Calculated properties

formula  symmetry  method  result
potassium chloroaurate  P2₁/c  r²SCAN+rVV10 shifted to the HSE06 gap  RI (long-wavelength limit) 1.95; high-frequency relative permittivity 3.79; real refractive index (589 nm) 2.05; long-wavelength refractive-index anisotropy 0.274; birefringence at 589 nm 0.337; E_onset (direct absorption, α = 1/μm) 3.01 eV
PaTlKBr₆  P3̄1c  r²SCAN+rVV10 shifted to the HSE06 gap  RI (long-wavelength limit) 1.75; high-frequency relative permittivity 3.07; real refractive index (589 nm) 1.79; long-wavelength refractive-index anisotropy 0.023; birefringence at 589 nm 0.024; V_d 34
YbSrI₄  P2/m  r²SCAN shifted to the HSE06 gap + spin-orbit coupling  RI (long-wavelength limit) 1.87; high-frequency relative permittivity 3.51; real refractive index (589 nm) 1.95; long-wavelength refractive-index anisotropy 0.062; birefringence at 589 nm 0.109; E_onset (direct absorption, α = 1/μm) 2.55 eV
ThCeSr₂P₄  P2/m  r²SCAN+rVV10 shifted to the HSE06 gap  RI (long-wavelength limit) 3.49; high-frequency relative permittivity 12.2; real refractive index (589 nm) 3.09; long-wavelength refractive-index anisotropy 0.387; birefringence at 589 nm 0.130; E_onset (direct absorption, α = 1/μm) 1.14 eV
IrPdSr₂O₆  C2/m  r²SCAN shifted to the HSE06 gap  RI (long-wavelength limit) 2.76; high-frequency relative permittivity 7.61; real refractive index (589 nm) 3.38; long-wavelength refractive-index anisotropy 0.423; birefringence at 589 nm 1.656; E_onset (direct absorption, α = 1/μm) 1.79 eV
Ba₄Ag₂Mn₂O₁₇As₄  P1  r²SCAN+U shifted to the HSE06 gap  RI (long-wavelength limit) 1.90; high-frequency relative permittivity 3.62; real refractive index (589 nm) 1.95; long-wavelength refractive-index anisotropy 0.065; birefringence at 589 nm 0.090; E_onset (direct absorption, α = 1/μm) 2.79 eV
BiTmCa₂O₆  R3  r²SCAN shifted to the HSE06 gap  RI (long-wavelength limit) 1.99; high-frequency relative permittivity 3.95; real refractive index (589 nm) 2.05; long-wavelength refractive-index anisotropy 0.032; birefringence at 589 nm 0.034; V_d 21
Li2TlBr3  P-4m2  r²SCAN shifted to the HSE06 gap + spin-orbit coupling  RI (long-wavelength limit) 1.94; high-frequency relative permittivity 3.78; real refractive index (589 nm) 2.01; long-wavelength refractive-index anisotropy 0.016; birefringence at 589 nm 0.020; V_d 20